Computed values

r2SCAN on HSE06 geometries gives Mn on Ga's site next to interstitial H in wurtzite GaN in P63mc (charge +1, spin 2, about Cs symmetry, nucleus: Ga with 4 N at 1.92 to 1.99 Å, 2.78 Å from the atom with the most spin) (remark: the isotropic part lacks core polarization; in a test radical the isotropic part was over 25% off the all-electron value) a gallium-69 contact hyperfine constant of 14.3 MHz and a dipolar hyperfine coupling T(⁶⁹Ga) (A∥ = A_iso + 2T) of 1.05 MHz.

r2SCAN+rVV10 predicts that a slab of hexagonal wurtzite Zn0.67Mg0.33O(0001) in contact on both sides with the N-terminated surface of short-circuited MoN(0001) electrodes (8 cation planes thick, ordered alloy with zigzag chains of the rarer cation, NiAs-type MoN strained to fit the film, abrupt single-domain model, planes counted from the interface that the polarization points away from) (remark: not checked against measurements; an electrode reconstructed) has a DOS at the Fermi level in cation layer 1 of 0.24 per eV per cation, a DOS at the Fermi level in cation layer 2 of 0.38 per eV per cation, a DOS at the Fermi level in cation layer 3 of 0.094 per eV per cation, a DOS at the Fermi level in cation layer 4 of 0.027 per eV per cation, a DOS at the Fermi level in cation layer 5 of 0.0091 per eV per cation and a DOS at the Fermi level in cation layer 6 of 0.0072 per eV per cation.

HISS gives an O vacancy with Mg in place of Hf beside it near the interface of amorphous HfO2 on amorphous SiO2 (1.2 Å into the amorphous HfO2 from interface 1) (remark: one site in one model; a metastable level in HSE06; a nearby site is lower; a lower state of another sort isn't counted; the same calculation in HSE06 missed its lab check) a thermodynamic transition level ε(-1/-2) relative to the valence band maximum of amorphous HfO2 of 5.20 eV.

B3LYP-D4/C-PCM gives the second intermediate in the aqueous cleavage of the Ge-O bond of Ge(OH)2F-OSiH3 (a cluster model of SiGe's oxide) by OH⁻ (3 further explicit waters, etchant at 1 mol/L, associative path; at this point: adduct) an interatomic distance r(Ge-O) for the bond to the departing group of 1.793 Å.

r2SCAN molecular dynamics gives the recoil ejection of F from the surface of initially bare monoclinic HfO2(-111), then modified (added HF: 0.8 per nm²) (kick along the outward normal to the F atom, which has 2 F-Hf bonds to the surface and lies 0.81 Å below the highest atom, 1.31 nm² cell at 0 K, one trajectory after a recoil of 8.47 eV) (remark: the fragment may still share charge with the slab where its flight was stopped) a potential energy change ΔV at 5.91 fs along the trajectory of 0.91 eV, a potential energy change ΔV at 12.35 fs along the trajectory of 2.41 eV, a potential energy change ΔV at 18.33 fs along the trajectory of 3.49 eV, a potential energy change ΔV at 26.37 fs along the trajectory of 4.51 eV, a potential energy change ΔV at 35.26 fs along the trajectory of 5.24 eV and a potential energy change ΔV at 44.26 fs along the trajectory of 5.71 eV.

optB88-vdW//rev-vdW-DF2 gives the reaction SiBrN(CH3)2* → N(CH3)2* + SiBr* on Si-terminated ZrSi2(021) (axes c < a < b) (remark: the same calculation in rev-vdW-DF2 missed its lab check) a barrier height from the adsorbed reactant to the transition state of 0.45 eV.

transition-state theory on PBEsol predicts that Co/Pd(100), single adatom at a close-packed step (remark: the same calculation in r2SCAN+rVV10 missed its lab check on barriers) has a Γ_hop per path for step descent at 25 °C of 2e-09 s⁻¹, a Γ_hop per path for step descent at 100 °C of 3.8e-05 s⁻¹, a Γ_hop per path for step descent at 250 °C of 2.9 s⁻¹ and a Γ_hop per path for step descent at 400 °C of 1500 s⁻¹.

r2SCAN+rVV10 predicts that the reaction Al(CF3COO)2* + F* + CF3COOH(g) → Al(CF3COO)3* + HF(g) at a top Al atom (originally bonded to 5 F) on α-AlF3(01-12), 5c site (1.92 nm² cell) (remark: not checked against measurements; a state may be metastable) has a ΔE_uptake of the ligand of 0.94 eV.

r2SCAN on HSE06 geometries predicts that C on O's site next to Ta on Hf's site in HfZrO4 in Pc (polar orthorhombic phase, Hf and Zr in alternate (001) planes, charge 0, spin 1/2, on the O site with 2 Hf and 1 Zr at a mean 2.11 Å, about C1 symmetry, nucleus: Hf with 6 O at 2.05 to 2.25 Å and 1 C at 2.23 Å, 2.23 Å from the atom with the most spin) (remark: this charge is never the stable one) has a net unpaired spin inside the atomic Voronoi polyhedron of 0.003 electrons.

DD-r2SCAN predicts that Co on C's site in C in Fd-3m (net spin 2 μB at charge -1 and 3 μB at charge -2) (remark: such values missed their lab check) has a vertical emission energy for radiative electron capture at charge state -1 of 0.76 eV, a vertical absorption energy for exciting an electron from the defect at charge -2 to the conduction band of 1.20 eV, a vertical PL energy, valence band hole captured by the defect at q = -2 of 4.38 eV and an optical ionization energy (vertical) for hole detrapping from charge -1 of 4.83 eV.

r2SCAN+rVV10 predicts that one Pb adatom on defective free-standing monolayer 1T-PtSe2 (one Pt vacancy) (remark: this method missed its lab check; the atom pulls one of the sheet's from its place) has a transition-state energy for penetration relative to the free atom of -2.59 eV, a transition-state energy of through-layer migration, bulk lead as reference of 0.51 eV and a transition-state energy for passing through the sheet, relative to an adatom on the pristine sheet of -1.05 eV.

one-shot HSE06 on r2SCAN+rVV10 orbitals and geometries predicts that an unsupported 6-cation-layer ZrO2 (-111) slab cleaved from the monoclinic P21/c phase (2×1 cell, bare, doped with 1 Si for Zr per 89 Å² cell, dopants in the second cation layer) (remark: not checked against measurements) has a Si incorporation energy with uptake of α-cristobalite SiO2 and release of monoclinic ZrO2 of 2.132 eV per Si.

LDA gives vacancy-compensated La-doped Pca2₁ ZrO2, La on 6.25% of cation sites and vacancies on 1.56% of O sites ((111) film at +1% biaxial strain, one quasi-random Zr30La2O63 cell, uniform polarization reversal through the tetragonal structure) (remark: the same calculation in r2SCAN+rVV10 missed its lab check; the tetragonal structure is distorted; real films switch at far lower fields) an Ec,int from the path's maximum slope, forward direction of 7.9 MV/cm and a backward intrinsic coercive field (maximum-slope estimate from the switching path) of 5.5 MV/cm.

PBEsol on HSE06 geometries gives P replacing Si complexed with vanadium replacing Si in 4H-silicon carbide (4H polytype, charge +1, spin 1/2, on the quasi-cubic site of Si and the quasi-cubic site of Si, about C1 symmetry, nucleus: P with 4 C at 1.78 to 1.82 Å, part of the defect, 3.12 Å from the atom with the most spin) (remark: the isotropic part lacks core polarization; in a test radical the isotropic part was over 25% off the all-electron value) a ³¹P Fermi contact hyperfine constant of 135 MHz and a b(³¹P) (A∥ = a + 2b) of 6.14 MHz.

DD-PBE0 on HSE06 geometries predicts that Fe on Zr's site in monoclinic ZrO2 in P21/c (charge -2, spin 2, about C1 symmetry, nucleus: O with 2 Zr at 1.99 to 2.07 Å and 1 Fe at 2.11 Å, 2.11 Å from the atom with the most spin) has a ¹⁷O hyperfine coupling (Axx + Ayy + Azz)/3 of -9.76 MHz, a ¹⁷O anisotropic HFCC A_aniso (A∥ = A_iso + 2A_aniso) of -1.45 MHz, a ¹⁷O quadrupolar coupling constant CQ of -1.03 MHz and a net unpaired spin inside the atomic Voronoi polyhedron of 0.037 electrons.

harmonic transition-state theory on r2SCAN+rVV10//rev-vdW-DF2 predicts that splitting of chemisorbed CH3NC(CH3)N into adsorbed CH3NC(CH2)N and a hydrogen adatom on Al-terminated NiAl(100) (remark: the same calculation in rev-vdW-DF2 missed its lab check on barriers) has a log₁₀ of the forward rate constant kf (s⁻¹) at 200 °C of 0.7, a log₁₀ of the forward rate constant kf (s⁻¹) at 300 °C of 2.8, a log₁₀ of the forward rate constant kf (s⁻¹) at 400 °C of 4.2 and a common logarithm of the rate constant of the back reaction in s⁻¹ per site, at 300 °C and unit coverages of -2.7.

r2SCAN on HSE06 geometries predicts that Ag replacing Zn complexed with Na replacing Zn in zinc oxide (charge -1, spin 1/2, about Cs symmetry, nucleus: O with 3 Zn at 1.93 to 1.97 Å and 1 Ag at 2.12 Å, 2.12 Å from the atom with the most spin) (remark: sensitive to the k-mesh) has a ¹⁷O quadrupolar coupling constant CQ of -1.13 MHz and a net unpaired spin inside the atomic Voronoi polyhedron of 0.086 electrons.

PBE0-D3(BJ)/SMD//B3LYP-D4 gives the aqueous cleavage of the Si-O bond of SiF-O at a corner of the cube Si8O12, whose other corners bear H (a cluster model of SiO2) by HF2⁻ (3 further explicit waters, etchant at 1 mol/L, an alternative to the lowest path found, associative path) (remark: this method missed its lab check) an activation free energy at 25 °C (largest rise from the reactants or any earlier minimum) of 60.5 kJ mol⁻¹.

LC-ωPBE-D3(BJ)/SMD//B3LYP-D4 gives HBr attack on a WO2(OH)-OWO2OH cluster representing WO3 with W–O bond rupture in aqueous medium (3 further explicit waters, etchant at 1 mol/L, its parts already together, a path on which the metal first binds the new group) (remark: this method missed its lab check; the change with temperature is unreliable; the metal has fewer neighbors than in many solids, so may react far more easily than its film; the metal may hold too few waters; ωB97M-V's barriers on metals are below measured ones; forms with a further bridge, which can be much lower, were left out) a log10 of the Eyring rate constant per bond (s⁻¹) at 80 °C and 1 M preassociated etchant of 4.2.

r2SCAN gives a free-standing 0.83 nm diameter [2-1-10] nanowire of TaSi2 in P6222 (18 atoms per repeat, as Ta6Si12) (remark: not checked against measurements; partly reconstructed from the ideal cut) a per-atom excess energy E_exc vs. bulk (0 K) of 0.898 eV atom⁻¹ and a (E − E_bulk)/A at 0 K (A the nominal surface area) of 2.07 J/m^2.

RPBE+D4 gives lattice diffusion of O in Cu (remark: the same calculation in r2SCAN missed its lab check) a sum of migration energy and any defect formation energy of 0.58 eV.

DD-r2SCAN gives C replacing Si complexed with a vacancy on the O sublattice in alpha-quartz silica in P3_221, #154 (net spin 0 μB at charge -2 and 1 μB at charge -3, in a metastable form at charge -2) (remark: it has rearranged away from the named sites; an unsure charge correction; such values missed their lab check) a relaxation energy in charge state -2, from the equilibrium geometry of charge state -3 of 2.74 eV.

r2SCAN-D4//ωB97X-D3(BJ) gives the gas-phase metathesis reaction Hf(N(CH3)2)4 + Al(CH3)3 ⟶ Hf(N(CH3)2)3(CH3) + Al(N(CH3)2)(CH3)2 (remark: not checked against measurements) a ΔrH(298 K) of 3.0 kJ mol⁻¹.

r2SCAN+rVV10 gives the band of the O-H stretch of OH bonded to Ga and In (2 modes per cell) at the reacting site before the step O-H* + O-AlCl2* → (O)2AlCl* + HCl (earlier: AlCl3 monomer binds at O-H and loses Cl as HCl) on a-InGaZnO4 surface at a coverage of 6.9 OH/nm² (1.2 nm² cell) (remark: such values missed their lab check in r2SCAN+rVV10; one small patch, and a learned potential made the glass; other bonds also changed, which the equation doesn't show) a harmonic vibrational frequency (intensity-weighted average) of 3758 cm-1, an anharmonic wavenumber ν̃_anh (Morse approximation) of 3572 cm-1 and a vibrational wavenumber in the harmonic approximation with hydrogen exchanged for deuterium of 2735 cm-1.

optB88-vdW//rev-vdW-DF2 predicts that Al(C2H5)F2 adsorbed on Al-terminated D023-ZrAl3(110) (remark: the same calculation in rev-vdW-DF2 missed its lab check) has a binding energy to the surface (negative if bound) of -2.10 eV and a formation energy relative to Al(s), CH4(g), HF(g) and H2(g) of -3.65 eV.

r2SCAN+rVV10 gives the reaction Fe* + 3 F* + 3 HCl(g) → Fe vacancy + FeCl3(g) + 3 HF(g) at a top Fe atom (originally bonded to 5 F) on FeF3(01-12) surface at its five-coordinated site (1.33 nm² cell) (remark: this method missed its lab check on which materials etch) an overall reaction energy per atom removed of 3.91 eV.

PBE0-D3(BJ)//ωB97X-D3(BJ) predicts that the gas-phase oxidative addition RhCp + H2S → RhHCp(SH) (remark: the same calculation in ωB97M-V missed its lab check on activation energies; part of the path wasn't followed, so the barrier may be higher) has a ΔH‡ (298 K, triplet path, relative to separated reactants) of -105.4 kJ mol⁻¹.

HSE06 ΔSCF on r2SCAN+rVV10 geometries predicts that a Cl atom (bonded to Si of the surface) of reacted SiHCl3 (split into Cl2HSi (on N and Si) and Cl (on Si)) on bare β-Si3N4(0001) (coverage 0.67 per nm²) (remark: its lab check passed, but had no case like this; the surface is metastable, as it has a lower form; other products may be lower) has a Cl 2p3/2 binding energy (referenced to the vacuum level of the adsorbate-free surface, calibrated to one measured line) of 205.02 eV.

RPBE gives Cu at the Ir(111)/TiN(001) coincidence interface (one solute atom per 1.02 nm², matched at 16:11 surface cells, rotated by 4.3°, TiN strained by 3.6% and 0.3%) (remark: the same calculation in r2SCAN missed its lab check; an idealized interface, with no sites tried inside the TiN) a change in ideal work of separation per segregant atom, Rice-Wang thermodynamic model, segregant on the Ir fracture surface (negative if embrittling) of -0.03 eV.

r2SCAN+rVV10 on rescaled rev-vdW-DF2 geometries gives a layer of F adatoms on Ni/Si-terminated NiSi(010) (axes b < a < c, 5.2 F atoms/nm²) (remark: the same calculation in rev-vdW-DF2 missed its lab check on pure metals) a per-F average adsorption energy relative to gaseous HF minus one-half gaseous H2, negative if exothermic of -1.77 eV.

PBEsol on rescaled r2SCAN geometries gives an extra C atom in amorphous Al60Ti40 (in one cell, at the most stable site, with nearby atoms Al 2.04, Ti 2.06, Ti 2.06, Al 2.08, Ti 2.19, Ti 2.23 Å away, without zero-point energy) (remark: not checked against measurements; a learned potential made the glass) a heat of solution per atom at the most favorable site, relative to diamond of -1.23 eV.

harmonic transition-state theory on RPBE//rev-vdW-DF2 predicts that CH3CCH* → CH3CC* + H* on Si/Ti-terminated Ti5Si3(0001) (remark: the program warned about an electronic state) has a log₁₀ of the forward rate constant kf (s⁻¹) at 200 °C of 3.6, a log₁₀ of the forward rate constant kf (s⁻¹) at 300 °C of 5.4, a log₁₀ of the forward rate constant kf (s⁻¹) at 400 °C of 6.7, a common logarithm of the rate constant of the back reaction in s⁻¹ per site, at 300 °C and unit coverages of -0.8 and a log10 of the reactive sticking probability at 300 °C of 0.0.